an O vacancy holding one H in amorphous In-Al-Zn oxide (In:Al:Zn = 3:1:2), charge +1, with H bonded to In at 1.73 Å, In at 2.04 Å, and 2.54 Å from the nearest O / r2SCAN (remark: a learned potential made the glass; this method's wavenumbers just missed their lab check) / largest harmonic wavenumber of the hydrogen vibrations 1882 1/cm / net charge on H by Bader partitioning -0.41 e